Computed values

SnGe4C7 (P3m1) by vdW-DF3-opt1 -> electronic density of states near the Fermi level (within about 0.4 eV) 0.173 states/eV per atom
Ba4Pt2ZnCuSb4 (Imm2), -3% uniaxial strain along [001] by optB88-vdW -> electronic density of states near the Fermi level (within about 0.4 eV) 0.249 states/eV per atom, energy relative to the unstrained structure 7.627 meV/atom, uniaxial stress σ (positive in tension) -2.693 GPa
BaSr3Pt2I2 (Pm) by OFR2 -> electronic density of states near the Fermi level (within about 0.4 eV) 0.435 states/eV per atom
Cd3HgTl4Cl4 (I-42m), -1.2% biaxial strain in the (001) plane by PBEsol -> electronic density of states near the Fermi level (within about 0.4 eV) 0.111 states/eV per atom, energy relative to the unstrained structure 1.147 meV/atom, average in-plane normal stress (+ tensile, − compressive) -0.521 GPa